Calculated properties

ordered MgGa<sub>0.5</sub>Al<sub>1.5</sub>O<sub>4</sub> in No. 1, V<sub>Mg</sub><sup>0</sup> (site 2 of 2), 28-atom simulation cell by GGA-PBEsol (remark: doubtful: it relaxed to a cell whose proportions differ from the given one's by over 8%) => net spin moment of the cell 2 μB, largest spin moment on one atom 0.399 μB
Li2SeO4 in Cmcm by r²SCAN => hole mass (harmonic mean over directions) 2.359 m_e
Al<sub>2</sub>Mo<sub>3</sub>Nb<sub>3</sub>C<sub>4</sub> in No. 164, Ti<sub>Mo</sub> (6-fold site), 16.7% Ti substitution by GGA-PBEsol => density of states within about 0.4 eV of the Fermi level 0.428 states/eV per atom
ScYN<sub>2</sub> in No. 123 by GGA-PBE => bulk modulus 175 GPa
PdNi<sub>2</sub>Sb<sub>4</sub>(0 0 1) surface in No. 12, 5.3 Å slab by GGA-PBE => density of states within about 0.2 eV of the Fermi level 0.368 states/eV per atom
cubic SrF<sub>2</sub>(3 1 1) surface in No. 225, 13.9 Å slab by GGA-PBEsol => mean distance to the nearest neighbour 2.395 Å, distance between the film's outermost nuclei 12.90 Å, shortest distance between two atoms 2.252 Å
cubic GeTe(1 0 0) surface, 18.0 Å slab by GGA-PBEsol => ionization energy 4.33 eV
Cu<sub>2</sub>BaPAs(1 0 0) surface in No. 107, 4.1 Å slab by GGA-PBEsol => mean distance to the nearest neighbour 2.440 Å, distance between the film's outermost nuclei 4.190 Å, shortest distance between two atoms 2.237 Å
CuTiSb in No. 194 by WC => density of states within about 0.2 eV of the Fermi level 1.164 states/eV per atom
InScYN<sub>3</sub> in No. 156 by GGA-PBE => lowest optical phonon at the zone centre (negative if imaginary) 98.10 cm⁻¹
ordered Hf<sub>0.25</sub>Zr<sub>0.75</sub>O<sub>2</sub> in No. 25, Hf<sub>Zr</sub><sup>0</sup> (site 2 of 2), 24-atom simulation cell, with respect to the elemental phases by SCAN (remark: doubtful: it includes the strain energy of another functional's geometry) => formation energy -0.14 eV
ordered Zn<sub>0.6</sub>Cd<sub>0.4</sub>S<sub>0.8</sub>Se<sub>0.2</sub> in No. 8 by HSE06@PBE => calculated band gap 2.36 eV